## monoclinic HfO2 (space group P21/c), Nb on Hf's site next to a vacancy of O, charge -1, spin 1, on the O site with 4 Hf at a mean 2.20 Å, about C1 symmetry, nucleus: O with 3 Hf at 2.14 to 2.17 Å and 1 Nb at 2.24 Å, 2.24 Å from the atom with the most spin
PBEsol on HSE06 geometries results
remark: the sign means little, as η is near 1
oxygen-17 quadrupole coupling constant (QCC): 0.65 MHz